Simulation summary

crystal; space group; case; functional; result
BaCuTiTe3; Cmcm, #63; -; r²SCAN; "mass density 6.12 g cm⁻³; E_coh per atom 3.97 eV/atom"
Be4AlO4N; Imm2, #44; -; r²SCAN; "mass density 3.08 g cm⁻³; formation energy ΔE_cp relative to the most competing phases 112 meV per atom; E_coh per atom 6.09 eV/atom"
TiSn2As4; C2/m, #12; -; r2SCAN+rVV10; "mass density 6.31 g cm⁻³; formation energy ΔE_cp relative to the most competing phases 53 meV per atom; E_coh per atom 3.76 eV/atom; density of states at the Fermi level 0.41 per eV per atom"
Sb4As2Te3; P-3m1, #164; -; r2SCAN+rVV10; "mass density 6.41 g cm⁻³; formation energy ΔE_cp relative to the most competing phases 29 meV per atom; E_coh per atom 2.80 eV/atom; density of states at the Fermi level 0.05 per eV per atom"
Zn3GaN3; P63/mmc, #194; -; r²SCAN; "mass density 5.91 g cm⁻³; formation energy ΔE_cp relative to the most competing phases 111 meV per atom; E_coh per atom 3.19 eV/atom; density of states at the Fermi level 0.02 per eV per atom"
CuMgAlTe3; P2221, #17; -; r2SCAN+rVV10; "mass density 4.75 g cm⁻³; formation energy ΔE_cp relative to the most competing phases 12 meV per atom; E_coh per atom 3.46 eV/atom"
Y2ThFe4Rh2Ge2Si4; I4/mmm, #139; -; r²SCAN; "mass density 7.31 g cm⁻³; E_coh per atom 5.40 eV/atom; density of states at the Fermi level 0.349 per eV per atom"
InTaS4; P4122; -; r2SCAN+rVV10; "mass density 4.93 g cm⁻³; formation energy ΔE_cp relative to the most competing phases 138 meV per atom; E_coh per atom 4.69 eV/atom"
MoMnSb2; P63/m, #176; -; r2SCAN+rVV10; "mass density 6.33 g cm⁻³; formation energy ΔE_cp relative to the most competing phases 178 meV per atom; E_coh per atom 3.71 eV/atom; density of states at the Fermi level 0.19 per eV per atom"
Ni3TiO5; P-1; -; r2SCAN+U; mass density 5.59 g cm⁻³
NdPd2Sb; Pnma, #62; no spin; r2SCAN+rVV10; "mass density 9.68 g cm⁻³; density of states at the Fermi level 0.267 per eV per atom"
Cs9MgI11; P63, #173; -; r²SCAN; "mass density 3.53 g cm⁻³; formation energy ΔE_cp relative to the most competing phases 66 meV per atom; E_coh per atom 2.68 eV/atom"